Computed values

1. Rh4Mg3Ca (P4/mmm): r2SCAN V_zz at the Ca nucleus -0.01 ×10²¹ V/m², V_zz at the Rh nucleus -1.77 ×10²¹ V/m², asymmetry parameter of the electric field gradient at Rh 0.50
2. HfPtSi2 (Cmcm): r2SCAN formation energy per atom -0.78 eV per atom
3. Co2AlB2 (Cmmm): r2SCAN modulus of rigidity 118 GPa, E-modulus 303 GPa, Poisson's coefficient ν 0.28, ρ 6.25 g/cm3, bulk modulus of elasticity 227 GPa, universal elastic anisotropy (A_U) 0.30
4. Fe3VTa4 (Pmmm): r2SCAN modulus of rigidity 71.9 GPa, E-modulus 193 GPa, Poisson's coefficient ν 0.35, ρ 13.4 g/cm3, bulk modulus of elasticity 208 GPa, universal elastic anisotropy (A_U) 0.17